Simulation summary

r2SCAN+SOC gives Sn substituting for In in BaCa2Mg2In2 (space group R-3m) (1 in 8) an electronic density of states near the Fermi level (within about 0.4 eV) of 0.449 states/eV per atom.

HSE06 predicts that the (11-20) surface of CdZn2S2Te (space group P3m1) (8.1 Å film) has an average nearest-neighbour interatomic distance of 2.387 angstrom, a z$_{max}$ − z$_{min}$ of the slab's atomic positions of 6.989 angstrom and a shortest nearest-neighbor distance of 2.275 angstrom.

GGA-PBEsol gives ordered PbS$_{0.25}$Se$_{0.75}$ (0 1 0) (space group No. 12) (thickness t = 4.3 Å) an electron affinity of 3.24 eV.

r²SCAN gives Rh substituting for Co (Rh$_{\mathrm{Co}}$) in Mn$_2$CoAl (space group No. 99) (substituted fraction x = 1/8) an a-axis lattice constant of 2.971 angstrom, a lattice parameter c of 5.925 angstrom, a mean distance between the dopant and its 14 nearest neighbours of 2.730 angstrom and a relative change in volume per atom of 1.438 %.

r2SCAN+rVV10 gives S substituting for F (site 1 of 2) in MgMoF6 (space group C2/m) (1 in 24) a net magnetic moment of the simulation cell (spin only) of 7 Bohr magnetons and a highest spin magnetic moment among all atomic sites of 1.276 Bohr magnetons.

LDA predicts that the (100) surface of Al2BP3 (space group Imm2) (9.0 Å film) (remark: doubtful: it includes the strain energy of another functional's geometry) has a surface energy per unit area of 1.03 J m-2.

HSE06 predicts that YCo$_4$Sn$_6$ (space group No. 121) (remark: doubtful: it includes the strain energy of another functional's geometry) has a formation energy of -0.05 eV atom⁻¹.

MACE-MPA-0 (machine-learned potential) predicts that In substituting for Zn (In$_{\mathrm{Zn}}$) in LaPd$_4$ZnAl$_2$ (space group No. 166) (substituted fraction x = 1/4) has a substitution energy E$_{sub}$ of 0.64 eV.

GGA-PBEsol predicts that Mg$_8$Pd$_2$Sn$_3$ (space group No. 65) has a calculated E$_{gap}$ of 0.00 eV.

PET-OMAD-S (machine-learned potential) gives the (10-10) surface of Zr2Si (space group P-62m) (12.7 Å film) a surface energy per unit area of 1.87 J m-2.

r²SCAN predicts that the (010) surface of Ir5RhAl6 (space group Cmmm) (6.3 Å film) has a surface energy per unit area of 2.14 J m-2.

HSE06 gives CaRhSiN (1 0 0) (space group No. 129) (thickness t = 5.8 Å) (remark: doubtful: it includes the strain energy of another functional's geometry) a surface energy per unit area of 1.52 J m-2.

rVV10 gives TaW2SnS8 (space group P3m1) an electronic density of states near the Fermi level (within about 0.4 eV) of 0.237 states/eV per atom.

r2SCAN+SOC predicts that LaY$_4$P$_5$ (space group No. 71) has a formation energy of -1.86 eV atom⁻¹.

r2SCAN+rVV10 gives Cu substituting for Rh (Cu$_{\mathrm{Rh}}$) in Sc$_4$Rh$_2$CoZn (space group No. 166) (substituted fraction x = 1/8) a substitution energy E$_{sub}$ of 1.43 eV.

HSE06 gives a neutral Mg-on-Pd antisite defect (Mg$_{\mathrm{Pd}}$) (site 2 of 4) in MgZr$_2$Pd$_9$ (space group No. 123) (periodic cell with 24 atoms) an electronic density of states near the Fermi level (within about 0.4 eV) of 0.159 states/eV per atom.

HSE06 gives Se substituting for S (site 1 of 7) in Cd4Zn3S7 (space group Imm2) (7.14% Se) a calculated maximum gap around the Fermi energy of 2.296 eV and a calculated energy separation between the highest filled and lowest empty states of 2.296 eV.

r²SCAN predicts that a neutral Zr vacancy (V$_{\mathrm{Zr}}$) in CsCuZrSe$_3$ (space group No. 63) (relative to the pure elements, supercell of 36 atoms) has a ΔE$_f$ of 6.96 eV.

GGA-PBEsol predicts that EuMgAl3 (space group F222) has a magnetization M of 1.40 μB per atom.

r²SCAN gives RhNi$_3$ (0001) (space group No. 194) (thickness t = 8.2 Å) an average nearest-neighbour interatomic distance of 2.489 angstrom, a z$_{max}$ − z$_{min}$ of the slab's atomic positions of 6.137 angstrom and a shortest nearest-neighbor distance of 2.482 angstrom.

r²SCAN gives CoPdCuSn (11-20) (space group No. 156) (thickness t = 7.8 Å) an average nearest-neighbour interatomic distance of 2.489 angstrom, a z$_{max}$ − z$_{min}$ of the slab's atomic positions of 6.589 angstrom and a shortest nearest-neighbor distance of 2.430 angstrom.

LDA gives Ga4Al2P4SbAs (space group Cmmm) an electronic density of states near the Fermi level (within about 0.4 eV) of 0.456 states/eV per atom.

HISS predicts that the (10-10) surface of CuAuO2 (space group P63/mmc) (12.9 Å film) has a magnetization M of 0.32 μB per atom.

r²SCAN gives a neutral Ag vacancy (V$_{\mathrm{Ag}}$) in AgTaO$_3$ (silver tantalate) (space group No. 167) (periodic cell with 40 atoms) a net magnetic moment of the simulation cell (spin only) of 0.964 Bohr magnetons and a highest spin magnetic moment among all atomic sites of 0.102 Bohr magnetons.

r²SCAN gives a neutral Al vacancy (V$_{\mathrm{Al}}$) (site 2 of 2) in MnCo$_5$Al$_4$ (space group No. 123) (periodic cell with 40 atoms) a mean outward relaxation of the nearest neighbours around the defect of -0.042 angstrom and a maximum host-atom displacement Δr$_{max}$ of 0.081 angstrom.

vdW-DF3-opt2 gives ordered Si$_{0.5}$Ge$_{0.5}$S (space group No. 8) (remark: doubtful: it includes the strain energy of another functional's geometry) an excess enthalpy over a mechanical mixture of Cmc21 SiS and Cmc21 GeS of 13.78 meV per atom.

HISS+SOC gives Te$_2$O$_3$F$_2$ (space group No. 2) a calculated E$_g$ (direct) of 5.456 eV.

r2SCAN+D3(BJ) predicts that HfSn2SiO8 (space group Immm) has a formation energy of -2.53 eV atom⁻¹.

r²SCAN gives a neutral Ir vacancy (V$_{\mathrm{Ir}}$) (site 4 of 4) in Nb$_2$CrIr$_9$ (space group No. 123) (periodic cell with 48 atoms) an electronic density of states near the Fermi level (within about 0.4 eV) of 0.641 states/eV per atom, a spin polarization near the Fermi level of 25.61 %, a net magnetic moment of the simulation cell (spin only) of 6.658 Bohr magnetons and a highest spin magnetic moment among all atomic sites of 2.692 Bohr magnetons.

LDA predicts that the (100) surface of Y2Ni2Cu3 (space group C2/m) (4.4 Å film) (remark: doubtful: it includes the strain energy of another functional's geometry) has a surface energy per unit area of 1.32 J m-2.

r²SCAN predicts that a neutral interstitial He atom (He$_{\mathrm{i}}$) in K$_3$AuSn$_4$ (space group No. 59) (relative to the pure elements, supercell of 32 atoms) has a ΔE$_f$ of 0.23 eV.

r2SCAN+SOC predicts that RhSn$_4$ (1 1 0) (space group No. 68) (thickness t = 11.1 Å) (remark: doubtful: it includes the strain energy of another functional's geometry) has a surface energy per unit area of 0.71 J m-2.